Calculated properties

AlKSi2S6 [I4/mcm, tetragonal] by r2SCAN+rVV10 => average surface energy γ_avg of the Wulff particle 0.24 J/m2, relative area of the most exposed facet family in the Wulff construction 66 %, flatness of the Wulff construction 1, degree of elongation of the equilibrium particle shape 4.95, sphericity of the equilibrium crystal shape 0.70, ΔE_f (5 nm particle) -1.018 eV atom⁻¹
Ru3Sc4BaSb [P4/nmm, tetragonal] by r2SCAN => average surface energy γ_avg of the Wulff particle 0.47 J/m2, relative area of the most exposed facet family in the Wulff construction 77 %, flatness of the Wulff construction 6.04, degree of elongation of the equilibrium particle shape 1, sphericity of the equilibrium crystal shape 0.56, ΔE_f (5 nm particle) -0.626 eV atom⁻¹
KB4O6 [R-3, rhombohedral] by r2SCAN => average surface energy γ_avg of the Wulff particle 0.32 J/m2, relative area of the most exposed facet family in the Wulff construction 53 %, flatness of the Wulff construction 2.84, degree of elongation of the equilibrium particle shape 1, sphericity of the equilibrium crystal shape 0.75, ΔE_f (5 nm particle) -2.427 eV atom⁻¹
CsBa2Ta3O10 [P4/mmm] by r2SCAN+rVV10 => average surface energy γ_avg of the Wulff particle 0.72 J/m2, relative area of the most exposed facet family in the Wulff construction 59 %, flatness of the Wulff construction 2.79, degree of elongation of the equilibrium particle shape 1, sphericity of the equilibrium crystal shape 0.76, ΔE_f (5 nm particle) -3.118 eV atom⁻¹
β-ytterbium borate by r2SCAN => average surface energy γ_avg of the Wulff particle 0.97 J/m2, relative area of the most exposed facet family in the Wulff construction 69 %, flatness of the Wulff construction 1.22, degree of elongation of the equilibrium particle shape 1, sphericity of the equilibrium crystal shape 0.90, ΔE_f (5 nm particle) -3.023 eV atom⁻¹
OsPrSi [P4/nmm, tetragonal], face: (0 0 1) by r2SCAN => average surface energy γ_avg of the Wulff particle 1.04 J/m2, relative area of the most exposed facet family in the Wulff construction 55 %, flatness of the Wulff construction 3.04, degree of elongation of the equilibrium particle shape 1, ΔE_f (5 nm particle) -0.455 eV atom⁻¹, area fraction of {001} facets in the Wulff shape 55 %
WTa4Sc7NaC9F6 [Cm, monoclinic] by r2SCAN => average surface energy γ_avg of the Wulff particle 0.65 J/m2, relative area of the most exposed facet family in the Wulff construction 67 %, flatness of the Wulff construction 4.57, degree of elongation of the equilibrium particle shape 1.08, sphericity of the equilibrium crystal shape 0.61, ΔE_f (5 nm particle) -1.682 eV atom⁻¹
Ba2Rb2Te3 [I2_13, cubic] by r2SCAN+rVV10 => average surface energy γ_avg of the Wulff particle 0.47 J/m2, flatness of the Wulff construction 1, degree of elongation of the equilibrium particle shape 1, sphericity of the equilibrium crystal shape 0.98, ΔE_f (5 nm particle) -1.536 eV atom⁻¹
Tc3Mo2WRbCsSb3Se3 [P2_1/m, monoclinic] by r2SCAN+rVV10 => average surface energy γ_avg of the Wulff particle 0.36 J/m2, relative area of the most exposed facet family in the Wulff construction 31 %, flatness of the Wulff construction 1.07, degree of elongation of the equilibrium particle shape 3.78, sphericity of the equilibrium crystal shape 0.75, ΔE_f (5 nm particle) -0.374 eV atom⁻¹
UAgCsTeS2 [Cmcm, orthorhombic] by r2SCAN => average surface energy γ_avg of the Wulff particle 0.30 J/m2, relative area of the most exposed facet family in the Wulff construction 36 %, flatness of the Wulff construction 1.59, degree of elongation of the equilibrium particle shape 1.01, ΔE_f (5 nm particle) -1.192 eV atom⁻¹
Bi4Pt11Sc2 [Amm2, orthorhombic] by r2SCAN => average surface energy γ_avg of the Wulff particle 0.63 J/m2, relative area of the most exposed facet family in the Wulff construction 66 %, flatness of the Wulff construction 4.27, degree of elongation of the equilibrium particle shape 1.02, sphericity of the equilibrium crystal shape 0.67, ΔE_f (5 nm particle) -0.486 eV atom⁻¹
KYZn4P4 [P-3m1] by r2SCAN+rVV10 => average surface energy γ_avg of the Wulff particle 0.65 J/m2, relative area of the most exposed facet family in the Wulff construction 78 %, flatness of the Wulff construction 1.02, degree of elongation of the equilibrium particle shape 1, sphericity of the equilibrium crystal shape 0.85, ΔE_f (5 nm particle) -0.614 eV atom⁻¹
Cs5BiHfO3 [Cmc21] by r2SCAN+rVV10 (remark: with most of the surface rearranged) => average surface energy γ_avg of the Wulff particle 0.23 J/m2, relative area of the most exposed facet family in the Wulff construction 61 %, flatness of the Wulff construction 1.16, degree of elongation of the equilibrium particle shape 1.73, sphericity of the equilibrium crystal shape 0.85, ΔE_f (5 nm particle) -1.670 eV atom⁻¹
epsilon-tricopper antimonide [Pmmn, orthorhombic] by PBEsol (remark: with most of the surface rearranged) => average surface energy γ_avg of the Wulff particle 0.62 J/m2, relative area of the most exposed facet family in the Wulff construction 33 %, flatness of the Wulff construction 1.37, degree of elongation of the equilibrium particle shape 1.13, sphericity of the equilibrium crystal shape 0.88, ΔE_f (5 nm particle) 0.146 eV atom⁻¹
KBaMg3As3 [P4/nmm] by r2SCAN+rVV10 => average surface energy γ_avg of the Wulff particle 0.46 J/m2, relative area of the most exposed facet family in the Wulff construction 54 %, flatness of the Wulff construction 3.31, degree of elongation of the equilibrium particle shape 1, sphericity of the equilibrium crystal shape 0.74, ΔE_f (5 nm particle) -0.894 eV atom⁻¹
Bi2Rb [P6_3/mmc, hexagonal] by r2SCAN+rVV10 => average surface energy γ_avg of the Wulff particle 0.33 J/m2, relative area of the most exposed facet family in the Wulff construction 44 %, flatness of the Wulff construction 1.06, degree of elongation of the equilibrium particle shape 1, sphericity of the equilibrium crystal shape 0.97, ΔE_f (5 nm particle) -0.254 eV atom⁻¹
Heusler AlTaRu2 [Fm-3m, cubic] by r2SCAN => average surface energy γ_avg of the Wulff particle 3.08 J/m2, flatness of the Wulff construction 1, degree of elongation of the equilibrium particle shape 1, sphericity of the equilibrium crystal shape 0.95, ΔE_f (5 nm particle) -0.481 eV atom⁻¹
CsLa8Au2Ge2As5Te2 [R-3m] by r2SCAN+rVV10 => average surface energy γ_avg of the Wulff particle 0.75 J/m2, relative area of the most exposed facet family in the Wulff construction 47 %, flatness of the Wulff construction 1.91, degree of elongation of the equilibrium particle shape 1, ΔE_f (5 nm particle) -1.340 eV atom⁻¹
metallic rhodium (Rh) [P6_3/mmc, hexagonal] by r2SCAN => average surface energy γ_avg of the Wulff particle 2.40 J/m2, relative area of the most exposed facet family in the Wulff construction 40 %, flatness of the Wulff construction 1, degree of elongation of the equilibrium particle shape 1.01, sphericity of the equilibrium crystal shape 0.94, ΔE_f (5 nm particle) 0.285 eV atom⁻¹
Al2YLaO6 [Pbcm, orthorhombic] by r2SCAN => average surface energy γ_avg of the Wulff particle 1.58 J/m2, relative area of the most exposed facet family in the Wulff construction 36 %, flatness of the Wulff construction 1, degree of elongation of the equilibrium particle shape 1.01, sphericity of the equilibrium crystal shape 0.95, ΔE_f (5 nm particle) -3.472 eV atom⁻¹
Rb4Li8Bi3 [P-3m1] by r2SCAN+rVV10 => average surface energy γ_avg of the Wulff particle 0.20 J/m2, relative area of the most exposed facet family in the Wulff construction 50 %, flatness of the Wulff construction 1.9, degree of elongation of the equilibrium particle shape 1, ΔE_f (5 nm particle) -0.400 eV atom⁻¹
RbLi2TaSi4O12 [C2] by r2SCAN => average surface energy γ_avg of the Wulff particle 0.58 J/m2, relative area of the most exposed facet family in the Wulff construction 66 %
HfMo6S14I4Br2Cl6 [C2/m] by r2SCAN+D4 => average surface energy γ_avg of the Wulff particle 0.21 J/m2, relative area of the most exposed facet family in the Wulff construction 46 %, flatness of the Wulff construction 1.7, degree of elongation of the equilibrium particle shape 1.02, ΔE_f (5 nm particle) -0.862 eV atom⁻¹
MgBe2N2 [P-3m1], face: (0 0 1) by r2SCAN => average surface energy γ_avg of the Wulff particle 1.25 J/m2, relative area of the most exposed facet family in the Wulff construction 88 %, flatness of the Wulff construction 1, degree of elongation of the equilibrium particle shape 1.07, sphericity of the equilibrium crystal shape 0.84, ΔE_f (5 nm particle) -1.129 eV atom⁻¹
ordered Nd2Te0.5Se2.5 [I-4, tetragonal] by r2SCAN+rVV10 => average surface energy γ_avg of the Wulff particle 0.79 J/m2, relative area of the most exposed facet family in the Wulff construction 32 %, flatness of the Wulff construction 1.09, degree of elongation of the equilibrium particle shape 1, sphericity of the equilibrium crystal shape 0.96, ΔE_f (5 nm particle) -1.957 eV atom⁻¹
In2Se5 [P2_12_12_1, orthorhombic] by r2SCAN+D4 => average surface energy γ_avg of the Wulff particle 0.27 J/m2, relative area of the most exposed facet family in the Wulff construction 50 %, flatness of the Wulff construction 1.93, degree of elongation of the equilibrium particle shape 1.22, ΔE_f (5 nm particle) -0.388 eV atom⁻¹
ScGe3 [Cmcm, orthorhombic] by r2SCAN => average surface energy γ_avg of the Wulff particle 0.99 J/m2, relative area of the most exposed facet family in the Wulff construction 30 %, flatness of the Wulff construction 1.04, degree of elongation of the equilibrium particle shape 1.07, sphericity of the equilibrium crystal shape 0.96, ΔE_f (5 nm particle) -0.241 eV atom⁻¹
Ca2CrTc2O12 [C2/c] by r2SCAN => average surface energy γ_avg of the Wulff particle 0.27 J/m2, relative area of the most exposed facet family in the Wulff construction 40 %, flatness of the Wulff construction 1.3, degree of elongation of the equilibrium particle shape 1.26, sphericity of the equilibrium crystal shape 0.88, ΔE_f (5 nm particle) -2.079 eV atom⁻¹
Ba4Ge3O10 [C2/c, monoclinic] by r2SCAN => average surface energy γ_avg of the Wulff particle 0.61 J/m2, relative area of the most exposed facet family in the Wulff construction 30 %, flatness of the Wulff construction 1.25, degree of elongation of the equilibrium particle shape 1.06, sphericity of the equilibrium crystal shape 0.90, ΔE_f (5 nm particle) -2.469 eV atom⁻¹
PtNi2Ba3O9 [Pnma, orthorhombic] by r2SCAN+U => average surface energy γ_avg of the Wulff particle 0.83 J/m2, relative area of the most exposed facet family in the Wulff construction 49 %, flatness of the Wulff construction 1.04, degree of elongation of the equilibrium particle shape 2.71, sphericity of the equilibrium crystal shape 0.82, ΔE_f (5 nm particle) -1.747 eV atom⁻¹
Zr2O [P6_3/mmc, hexagonal] by r2SCAN => average surface energy γ_avg of the Wulff particle 1.43 J/m2, relative area of the most exposed facet family in the Wulff construction 37 %, flatness of the Wulff construction 1.75, degree of elongation of the equilibrium particle shape 1, sphericity of the equilibrium crystal shape 0.89, ΔE_f (5 nm particle) -1.563 eV atom⁻¹
WTa3Sn2MgLiO16 [P-42_1m, tetragonal] by r2SCAN => average surface energy γ_avg of the Wulff particle 0.61 J/m2, relative area of the most exposed facet family in the Wulff construction 64 %, flatness of the Wulff construction 3.36, sphericity of the equilibrium crystal shape 0.70, ΔE_f (5 nm particle) -2.558 eV atom⁻¹